DFT results

- Na2CdSe2 [P3m1]: DFT-PBEsol (remark: without LO-TO splitting) ω_max(Γ) 249 cm⁻¹
- TiNa2Tl2Te4 [C222], at the lattice parameters of Cs2Na2TiTe4: PET-MAD-S 1.6 (machine-learned potential) (remark: without LO-TO splitting) ω_max(Γ) 279 cm⁻¹
- Se [C2/m], at p = 4 GPa: r2SCAN+D3(BJ) (remark: without LO-TO splitting) ω_max(Γ) 173 cm⁻¹ [expt.: Se (trigonal, P3121) at ambient pressure: highest zone-centre phonon 237 cm⁻¹ (A1 Raman)]
- GaInO3 II, -1.5% uniaxial strain parallel to [11-20]: r2SCAN+D4 (remark: without LO-TO splitting) ω_max(Γ) 681 cm⁻¹
- Li2TeI6 [R-3]: rVV10 (remark: without LO-TO splitting) ω_max(Γ) 221 cm⁻¹
- Na4Fr4Te3Se [I4mm], +3% uniaxial strain parallel to [110]: DFT-HSE06 (remark: without LO-TO splitting) ω_max(Γ) 178 cm⁻¹
- Y2Sc2Se3S [Pm], -3% biaxial strain in the (001) plane: DFT-r2SCAN (remark: without LO-TO splitting) ω_max(Γ) 333 cm⁻¹
- RhMn2Ge [P4/mmm]: HSE03 (remark: without LO-TO splitting) ω_max(Γ) 256 cm⁻¹
- Hf2CuAl [Amm2]: DFT-PBEsol (remark: without LO-TO splitting) ω_max(Γ) 352 cm⁻¹
- Ga3AlZn2O8 [R-3m]: DFT-PBEsol (remark: without LO-TO splitting) ω_max(Γ) 697 cm⁻¹
- GaAl3P2As2 [Amm2], +1.6% uniaxial strain parallel to [100]: DFT-r2SCAN (remark: without LO-TO splitting) ω_max(Γ) 421 cm⁻¹
- Ir2Nb [Cmcm]: DFT-PBEsol (remark: without LO-TO splitting) ω_max(Γ) 223 cm⁻¹